DFT results

| Crystal | Space group | Method | Formation energy from the elements [eV atom⁻¹] |
|---|---|---|---|
| Ti$_5$CuP$_3$ | Amm2, #38 | PBEsol | -1.1 |
| BaAl$_2$Ge$_2$ | I4/mmm, #139 | PBE | -0.4 |
| Tl$_2$BaHgF$_6$ | R$\bar{3}$, #148 | r2SCANh | -2.5 |
| PbMn$_{19}$O$_{20}$ | P1, #1 | r2SCAN+U | -1.9 |